[GGA-PBEsol] Ti (P63/mmc), randomly placed interstitial H atoms, 6.2 per 100 lattice sites: root-mean-square displacement of atoms from their ideal lattice positions = 0.04 Å, largest principal strain against the perfect crystal at equal volume (in any cell, uncertain by up to 2 points) = 0.5 %, average interstitial–Ti coordination number = 6
[GGA-PBEsol] PtSi (Pnma, orthorhombic), Si randomly substituted for Pt, 6.0 defects per 100 lattice sites, i.e. 12% of the Pt sublattice (remark: the perfect host distorts too; part may come from the host's own distortion; many defects may have changed form on relaxing): root-mean-square displacement of atoms from their ideal lattice positions = 0.21 Å, largest principal strain against the perfect crystal at equal volume (in any cell, uncertain by up to 2 points) = 2.5 %
[GGA-PBEsol] Al2Cu (I4/mcm, tetragonal), site-exchange disorder, chemical long-range order 0.74 on a scale from 0 for random to 1 for ordered: root-mean-square displacement of atoms from their ideal lattice positions = 0.22 Å, largest principal strain against the perfect crystal at equal volume (in any cell, uncertain by up to 2 points) = 1.3 %
[GGA-PBEsol] Cu (Fm-3m, cubic), random distribution of interstitial carbon, 5.8 defects per 100 lattice sites: root-mean-square displacement of atoms from their ideal lattice positions = 0.08 Å, largest principal strain against the perfect crystal at equal volume (in any cell, uncertain by up to 2 points) = 0.4 %, average interstitial–Cu coordination number = 6
[GGA-PBEsol] AlCu (C2/m, monoclinic), site-exchange disorder, chemical long-range order 0.50 on a scale from 0 for random to 1 for ordered (remark: not fully relaxed): root-mean-square displacement of atoms from their ideal lattice positions = 0.34 Å, largest principal strain against the perfect crystal at equal volume (in any cell, uncertain by up to 2 points) = 1.5 %
[GGA-PBEsol] RhAl (Pm-3m), randomly placed interstitial H atoms, 11.8 per 100 lattice sites: root-mean-square displacement of atoms from their ideal lattice positions = 0.10 Å, largest principal strain against the perfect crystal at equal volume (in any cell, uncertain by up to 2 points) = 2.6 %, average interstitial–Al coordination number = 1.6, average interstitial–Rh coordination number = 2
[GGA-PBEsol] Si2V (P6222, hexagonal), random vacancies on the V sublattice, 3.2 defects per 100 lattice sites, i.e. 10% of the V sublattice: root-mean-square displacement of atoms from their ideal lattice positions = 0.05 Å, largest principal strain against the perfect crystal at equal volume (in any cell, uncertain by up to 2 points) = 0.3 %
[GGA-PBEsol] NiSi (Pnma, orthorhombic), random vacancies on the Ni sublattice, 3.1 defects per 100 lattice sites, i.e. 6% of the Ni sublattice: root-mean-square displacement of atoms from their ideal lattice positions = 0.08 Å, largest principal strain against the perfect crystal at equal volume (in any cell, uncertain by up to 2 points) = 1.1 %
[GGA-PBEsol] RuAl (Pm-3m), randomly placed Ru vacancies, 6.1 per 100 lattice sites, or 12% of the Ru sites: root-mean-square displacement of atoms from their ideal lattice positions = 0.04 Å, largest principal strain against the perfect crystal at equal volume (in any cell, uncertain by up to 2 points) = 0.2 %
[GGA-PBEsol] NiSi2 (Fm-3m), randomly placed Si vacancies, 12.1 per 100 lattice sites, or 18% of the Si sites (remark: not fully relaxed): root-mean-square displacement of atoms from their ideal lattice positions = 0.24 Å, largest principal strain against the perfect crystal at equal volume (in any cell, uncertain by up to 2 points) = 1.6 %
[GGA-PBEsol] Ru2Si (Pnma, orthorhombic), random vacancies on the Si sublattice, 6.2 defects per 100 lattice sites, i.e. 19% of the Si sublattice (remark: many defects may have changed form on relaxing; a cell changed shape, which a film might not allow; not fully relaxed): root-mean-square displacement of atoms from their ideal lattice positions = 0.33 Å, largest principal strain against the perfect crystal at equal volume (in any cell, uncertain by up to 2 points) = 3.7 %
[GGA-PBEsol] Si2W (I4/mmm, tetragonal), site-exchange disorder, chemical long-range order 0.50 on a scale from 0 for random to 1 for ordered (remark: the lattice partly rebuilt itself on relaxing; a cell changed shape, which a film might not allow): root-mean-square displacement of atoms from their ideal lattice positions = 0.48 Å, largest principal strain against the perfect crystal at equal volume (in any cell, uncertain by up to 2 points) = 4.3 %
[GGA-PBEsol] CaSi (Cmcm), randomly placed Ca vacancies, 6.2 per 100 lattice sites, or 12% of the Ca sites: root-mean-square displacement of atoms from their ideal lattice positions = 0.12 Å, largest principal strain against the perfect crystal at equal volume (in any cell, uncertain by up to 2 points) = 0.8 %
[GGA-PBEsol] CTa (Fm-3m, cubic), random vacancies on the Ta sublattice, 5.8 defects per 100 lattice sites, i.e. 12% of the Ta sublattice (remark: some light atoms bonded to each other): root-mean-square displacement of atoms from their ideal lattice positions = 0.09 Å, largest principal strain against the perfect crystal at equal volume (in any cell, uncertain by up to 2 points) = 0.2 %
[GGA-PBEsol] Al (Fm-3m, cubic), random distribution of interstitial hydrogen, 12.0 defects per 100 lattice sites: root-mean-square displacement of atoms from their ideal lattice positions = 0.11 Å, largest principal strain against the perfect crystal at equal volume (in any cell, uncertain by up to 2 points) = 1.3 %, average interstitial–Al coordination number = 4
[GGA-PBEsol] AlTi (P4/mmm, tetragonal), site-exchange disorder, chemical long-range order 0.49 on a scale from 0 for random to 1 for ordered: root-mean-square displacement of atoms from their ideal lattice positions = 0.08 Å, largest principal strain against the perfect crystal at equal volume (in any cell, uncertain by up to 2 points) = 1.4 %